First-principles data

r²SCAN run on ScS in P63/mmc finished: C11 = 192 GPa, C12 = 60.4 GPa, C13 = 55.7 GPa, C33 = 214 GPa, C44 = 47.8 GPa
r2SCAN+rVV10 run on monoclinic Cs2Li2PaTe4 in C2/m, no. 12 finished: C46 = 1.7 GPa
r²SCAN run on orthorhombic MoPd4Cu in Pmmm, no. 47 finished: C11 = 339 GPa, C12 = 164 GPa, C13 = 108 GPa, C22 = 270 GPa, C23 = 170 GPa, C33 = 334 GPa
r²SCAN run on monoclinic CaPt3Si2 in C2/m, no. 12 finished: C46 = 4.0 GPa
r²SCAN run on tetragonal Y4AuAl3 in P4/mmm, no. 123 finished: C11 = 96.0 GPa, C12 = 60.9 GPa, C13 = 59.7 GPa, C33 = 90.4 GPa, C44 = 56.0 GPa, C66 = 55.8 GPa
r²SCAN run on hexagonal Zr3AsP2 in P63/mmc, no. 194 finished: C11 = 215 GPa, C12 = 83.8 GPa, C13 = 105 GPa, C33 = 215 GPa, C44 = 113 GPa
r2SCAN+rVV10 run on triclinic C8H9NO4S in P-1, no. 2 finished: C44 = 6.1 GPa, C55 = 11.8 GPa, C66 = 5.9 GPa, C14 = 0.7 GPa, C15 = -7.0 GPa, C16 = -2.6 GPa
r²SCAN run on KOH·H2O in P21/c finished: C44 = 7.9 GPa, C55 = 17.5 GPa, C66 = 9.2 GPa, C15 = -8.5 GPa, C25 = -0.4 GPa, C35 = 8.5 GPa
r²SCAN run on monoclinic LaAcO2(O2) in Cm, no. 8 finished: C44 = 48.4 GPa, C55 = 65.1 GPa, C66 = 52.7 GPa, C15 = 4.9 GPa, C25 = 3.0 GPa, C35 = 22.1 GPa
r²SCAN run on orthorhombic Y2Co3 in Cmce, no. 64 finished: C44 = 35.3 GPa, C55 = 71.9 GPa, C66 = 27.9 GPa
r2SCAN+rVV10 run on monoclinic Zn(HSeO3)2·2H2O in P21/c, no. 14 finished: C46 = -5.6 GPa
r2SCAN+rVV10 run on monoclinic Mn4CrTe8 in C2/m, no. 12 finished: C46 = -5.4 GPa
r²SCAN run on tetragonal HfZr2As2 in P4/mbm, no. 127 finished: C11 = 226 GPa, C12 = 71.6 GPa, C13 = 111 GPa, C33 = 195 GPa, C44 = 83.7 GPa, C66 = 86.7 GPa
r²SCAN run on rhombohedral Sc4TiTa3N8 in R-3m, no. 166 finished: C11 = 495 GPa, C12 = 146 GPa, C13 = 172 GPa, C33 = 485 GPa, C44 = 197 GPa, C14 = -43.1 GPa
r2SCAN+rVV10 run on orthorhombic K4P3 in Cmcm, no. 63 finished: C44 = 9.9 GPa, C55 = 18.7 GPa, C66 = 16.8 GPa
r2SCAN+rVV10 run on monoclinic MnFeSe4 in P2/m, no. 10 finished: C44 = 12.2 GPa, C55 = 12.8 GPa, C66 = 38.0 GPa, C15 = 7.6 GPa, C25 = -7.8 GPa, C35 = -0.3 GPa
r²SCAN run on tetragonal BaNd2CuO5 in P4/mbm, no. 127 finished: C11 = 218 GPa, C12 = 102 GPa, C13 = 75.5 GPa, C33 = 269 GPa, C44 = 53.6 GPa, C66 = 80.4 GPa
r2SCAN+rVV10 run on rock-salt DySb finished: C11 = 168 GPa, C12 = 17.4 GPa, C44 = 28.6 GPa
r²SCAN run on monoclinic Ca2W2N5 in C2/m, no. 12 finished: C46 = 15.1 GPa
r²SCAN run on tetragonal ZrNiAu in I4mm, no. 107 finished: C11 = 206 GPa, C12 = 142 GPa, C13 = 125 GPa, C33 = 268 GPa, C44 = 52.2 GPa, C66 = 102 GPa
r²SCAN run on Ca2FeSn2 in C2/m finished: C46 = 1.2 GPa
r²SCAN run on Ba2RhIrGa6 in C2/m finished: C46 = -23.9 GPa
r²SCAN run on orthorhombic BaSrSn2 in Amm2, no. 38 finished: C44 = 15.0 GPa, C55 = 16.9 GPa, C66 = 33.2 GPa
r²SCAN run on EuAuCd in Pnma finished: C44 = 31.3 GPa, C55 = 18.3 GPa, C66 = 25.9 GPa
r2SCAN+U run on monoclinic NaFeP2O6F2 in P21/c, no. 14 finished: C46 = -2.7 GPa
r2SCAN+rVV10 run on triclinic C20H16Cd2N10O16 in P-1, no. 2 finished: C44 = 19.3 GPa, C55 = 10.8 GPa, C66 = 20.1 GPa, C14 = 2.0 GPa, C15 = 2.1 GPa, C16 = -11.0 GPa
r²SCAN run on tetragonal NbWRhIr in I-4m2, no. 119 finished: C11 = 392 GPa, C12 = 283 GPa, C13 = 201 GPa, C33 = 505 GPa, C44 = 166 GPa, C66 = 213 GPa
r2SCAN+rVV10 run on triclinic C12H14N2O3 in P-1, no. 2 finished: C11 = 18.8 GPa, C12 = 13.3 GPa, C13 = 12.7 GPa, C22 = 27.7 GPa, C23 = 7.6 GPa, C33 = 19.1 GPa
r²SCAN run on double perovskite Sr2TmSbO6 finished: C44 = 84.5 GPa, C55 = 78.2 GPa, C66 = 93.9 GPa, C15 = -1.1 GPa, C25 = 4.0 GPa, C35 = -4.6 GPa
r²SCAN run on orthorhombic GdOsB4 in Pbam, no. 55 finished: C44 = 174 GPa, C55 = 187 GPa, C66 = 223 GPa
r²SCAN run on La8Rh3Ir in Cm (remark: elastically unstable) finished: C46 = -1.5 GPa
r²SCAN run on Zr3NiRhAuZn3 in P-6 finished: C11 = 218 GPa, C12 = 106 GPa, C13 = 122 GPa, C33 = 162 GPa, C44 = 66.8 GPa